r2SCAN+rVV10 predicts that MoSeS in P-6m2 (at 600 K) has a median speed (heat carriers along the worst direction) of 1.5 km/s and a median lifetime (heat carriers along the worst direction) of 43 ps.
r2SCAN+rVV10 predicts that HfPbS3 in Pnma, no. 62 (at 300 K) has a median speed (heat carriers along the best direction) of 1.5 km/s and a median lifetime (heat carriers along the best direction) of 7.7 ps.
r2SCAN+rVV10 predicts that gallium sesquisulfide in Cm, no. 8 (at 300 K) has a median speed (heat carriers along the worst direction) of 1.5 km/s and a median lifetime (heat carriers along the worst direction) of 50 ps.
DFT-r2SCAN predicts that Sc4N2S3 in C2/m (at 300 K) has a median speed (heat carriers along the best direction) of 2.8 km/s and a median lifetime (heat carriers along the best direction) of 7.1 ps.